| formula | symmetry | case | method | D(E) averaged from about 0.4 eV below to about 0.4 eV above EF [states/eV per atom] |
|---|---|---|---|---|
| NbCu2 | No. 194 | - | r2SCAN meta-GGA | 1.049 |
| Cu2GeTe3 | No. 8 | Re_Ge, 1/5 substitution | r2SCAN meta-GGA | 0.227 |
| Ca2La2Ru | P4/mmm | neutral Ca-on-La antisite, 30-atom cell | DFT (PBEsol) | 0.932 |
| Ti5WRu4 | No. 123 | neutral V_Ti (site 1 of 3), 40 atoms/cell | DFT (PBEsol) | 0.596 |